First-principles data

According to LDA, a bilayer of MoSiGeN4 (N-Ge-N-Mo-N-Si-N from the bottom) on MoSi2N4 in AbBcBbA BcCaCcB stacking (sites lettered from the bottom, anions in capitals, strained to a common lattice) (remark: not checked against measurements) has a theoretical band-gap energy of 0.84 eV. According to r2SCAN, F diffusion along the coincidence interface of Ir(111) with O-terminated α-quartz SiO2(0001) (matched at 13:4 surface cells, rotated by 13.9°, SiO2 strained by -0.4% and -0.4%) (remark: this method missed its lab check; an idealized interface; metastable, as the host can rebuild around the defect; some host atoms leave their sites in the lowest form; the defect probably lies lower away from the interface) has a segregation energy, E_seg, with respect to the most stable bulk site in Ir (negative for attraction) of -4.00 eV. At the r2SCAN+rVV10 level, the reaction O-H* + O-Si(OH)3* → (O)2Si(OH)2* + H2O (condensation; following O-H* + SiCl4 → O-SiCl3* + HCl and then O-SiCl3* + H2O → O-SiCl2(OH)* + HCl and then O-SiCl2(OH)* + H2O → O-SiCl(OH)2* + HCl and then O-SiCl(OH)2* + H2O → O-Si(OH)3* + HCl; the grafted Si is bonded to one O of the surface) on amorphous SiO2 with 4.1 OH per nm² (1.45 nm² cell) (remark: not checked against measurements; one patch of a glass that a learned potential made) shows an energy of the separated products relative to the initial state of 0.82 eV, a reaction energy at the most stable site found, to the separated products of 0.60 eV, a reaction energy with the products still adsorbed of 0.27 eV and a gaseous product desorption energy of 0.54 eV. According to r2SCAN+rVV10, the reaction Y(Me2amd)3* → Y vacancy + Y(Me2amd)3(g) (Me2amd = N,N'-dimethylacetamidinate) at a top Y atom (originally bonded to 8 F) on YF3(010) (1.66 nm² cell) (remark: not checked against measurements; a state may be metastable) has an energy cost of releasing the etch product from the surface into the gas phase of 3.61 eV. According to rev-vdW-DF2, the band of the antisymmetric C-H stretch of CH3 bonded to N (2 modes per cell) at the reacting site before the step NMe2* + H* → HNMe2 (earlier: HNMe2 dissociates at a bond to H) on uncovered (111) face of iridium (1.0 nm² cell) has a mean internuclear distance r of the bonds taking part in the stretch of 1.105 Å. At the HSE06 level, Li_i–N_O in baddeleyite-type HfO2 (charge -1, spin 1/2, on the O site with 4 Hf at a mean 2.20 Å, about C1 symmetry, nucleus: Hf with 7 O at 2.05 to 2.24 Å, 3.41 Å from the atom with the most spin) (remark: hardly checked against measurements for such a metal; this charge is never the stable one; the orbital term is left out, and may be large; the isotropic part lacks core polarization) shows a hafnium-177 hyperfine interaction tensor eigenvalue closest to zero of 21.6 MHz, an intermediate-magnitude principal value of the ¹⁷⁷Hf hyperfine tensor of 24.4 MHz and a ¹⁷⁷Hf HFC principal value A_ii (greatest in magnitude) of 24.7 MHz. At the r2SCAN+rVV10//rev-vdW-DF2 level, the reaction Al(CH3)3* → Al(CH3)2* + CH3* on Al/Ni-terminated NiAl(110) precovered with 22.4 Ni per nm² (0.94 nm² cell) (remark: this method puts whole depositions too far uphill; the surface itself rearranges; may include the slab's own magnetism; the program warned about an electronic state; the layer rearranges into a higher form than its reference, and a lower one may exist; an adsorbed state may be short-lived; the layer rearranges into a lower form than its reference) shows a reaction energy E_rxn, non-interacting separate adsorbates of -0.22 eV. According to ωB97M-V/SMD//B3LYP-D4, Ge silicate Ge-O scission by OH⁻ (GeF3-OSi(OH)3 cluster, aqueous phase) (3 further explicit waters, etchant at 1 mol/L, associative path) (remark: this method missed its lab check; no saddle was found, so a constrained structure stands in for it) has a free energy of the Ge–O bond-forming transition state TS1 relative to the isolated reactants at 25 °C of -20.4 kJ/mol.